Computed values

With PBEsol at r2SCAN's lattice, we obtain for a silicon–vacancy defect pair (SiHf–VO) in hafnium silicate (I4$_{1}$/amd, no. 141) (charge state +2, Cs symmetry) a mean bond length d_Si–O from the defect Si to its 6 nearest O atoms (96-atom host supercell) of 1.880 Å.